{"formula": "tetragonal BaLa2PdO5", "sg": "P4/mbm, No. 127", "xc": "r2SCAN shifted to the HSE06 gap", "direct absorption onset at α = 1 μm⁻¹ [eV]": 4.30, "calculated blueshift of the absorption onset from the bandgap [eV]": 0.03, "direct absorption onset at α = 10 μm⁻¹ [eV]": 4.46, "coefficient of direct absorption for 589 nm light [per μm]": 0.00, "maximum theoretical PV efficiency for a 0.5-micrometer-thick absorber (direct absorption only) [%]": 0.0}
{"formula": "monoclinic Rh(Se2O5)(SeO4)", "sg": "Cc, No. 9", "xc": "r²SCAN", "hole effective mass at 9° from the normal to the bc plane [m₀]": 2.1, "hole effective mass m_h* at 9° from [001] [m₀]": 3.2, "m_h* along b [m₀]": 15}
{"formula": "SrNi4Zn8", "sg": "I4/mmm", "xc": "r²SCAN", "heat of formation [eV atom⁻¹]": -0.22}
{"formula": "orthorhombic Li4Ba3Sb4", "sg": "Immm, No. 71", "xc": "r2SCAN+rVV10", "L*": 66, "CIELAB red-green coordinate a*": -2, "colour coordinate b*": -7, "C*_ab": 7}
{"formula": "Cs2AgYBr6", "sg": "Fm-3m", "xc": "r2SCAN+rVV10", "bulk modulus B [GPa]": 28}
{"formula": "monoclinic K2SrPuO4", "sg": "P2/m, No. 10", "xc": "HSE06", "calculated smallest direct gap [eV]": 3.47}
{"formula": "RhAu2Ga8", "sg": "C2/m", "xc": "r²SCAN", "heat of formation [eV atom⁻¹]": -0.19}
{"formula": "CuGa2", "sg": "I4/mcm", "xc": "r²SCAN", "mean Cu Bader volume [Å3]": 13.3, "mean Ga Bader volume [Å3]": 15.7}
{"formula": "trigonal CaScNi2Ge2", "sg": "P-3m1, No. 164", "xc": "r²SCAN", "interband imaginary permittivity ε″ at 3 eV": 11, "interband imaginary permittivity ε″ at 5 eV": 8.6}
{"formula": "rhombohedral Sc8CTe3S3", "sg": "R-3m, No. 166", "xc": "r²SCAN", "Sc 3d orbital occupancy per atom": 2.0, "occupied Sc 3d band center relative to the Fermi level [eV]": -2.69, "C 2p orbital occupancy per atom": 3.5, "occupied C 2p band center relative to the Fermi level [eV]": -2.97, "Te 5s orbital occupancy per atom": 1.7, "occupied Te 5s band center relative to the Fermi level [eV]": -12.40}
{"formula": "monoclinic Nb4Mo2Ga3C3", "sg": "C2/c, No. 15", "xc": "r²SCAN", "Nb 4d orbital occupancy per atom": 4.1, "occupied Nb 4d band center relative to the Fermi level [eV]": -3.41, "Mo 4d orbital occupancy per atom": 5.1, "occupied Mo 4d band center relative to the Fermi level [eV]": -3.40, "Ga 4s orbital occupancy per atom": 1.1, "occupied Ga 4s band center relative to the Fermi level [eV]": -6.73}
{"formula": "tetragonal TaV2Co5", "sg": "I4/mmm, No. 139", "xc": "r²SCAN", "Curie temp. [K]": 400, "T_MF [K]": 538, "Weiss temperature θ_W [K]": 528, "magnon bandwidth [meV]": 360}
{"formula": "monoclinic SrNi3Cu9", "sg": "C2/m, No. 12", "xc": "r²SCAN", "energy width ΔE of the hyperbolic window [eV]": 0.00, "mean imaginary part of the interband dielectric function from 800 to 2500 nm": 42}
{"formula": "orthorhombic ScNb2Ru5B2", "sg": "Cmmm, No. 65", "xc": "r²SCAN", "B 2p orbital occupancy per atom": 2.4, "occupied B 2p band center relative to the Fermi level [eV]": -4.12}
{"formula": "Ca[B(OH)4]2", "sg": "P-1", "xc": "r2SCAN+rVV10", "m*_h (7° off [10−1]) [m₀]": 5.9, "m*_h (15° off [101]) [m₀]": 16}
{"formula": "monoclinic La4SbAsS2", "sg": "P2/m, No. 10", "xc": "r2SCAN+rVV10", "interband imaginary permittivity ε″ at 3 eV": 6.7, "interband imaginary permittivity ε″ at 5 eV": 6.8}